{"compound": "FeCo", "space_group": "Pm3̄m", "method": "PW91", "remark": "doubtful", "density of states within about 0.4 eV of the Fermi level [states/eV per atom]": 0.714, "spin polarisation near the Fermi level [%]": -54.49}
{"compound": "La₂CoNi₇Zn₂", "space_group": "P6̄m2", "method": "SCAN", "density of states within about 0.4 eV of the Fermi level [states/eV per atom]": 0.762, "spin polarisation near the Fermi level [%]": -35.68, "largest spin moment on one atom [μB]": 1.533}
{"compound": "HfZrSe₂Te₂", "space_group": "P2/m", "system": "Hf_Zr (q = 0), 24-atom cell", "method": "LDA", "density of states within about 0.4 eV of the Fermi level [states/eV per atom]": 0.240}
{"compound": "MoVS4", "space_group": "P-6m2", "system": "neutral S vacancy (next to 3 V), 24-atom cell", "method": "r2SCAN+D3(BJ)", "density of states within about 0.4 eV of the Fermi level [states/eV per atom]": 0.220}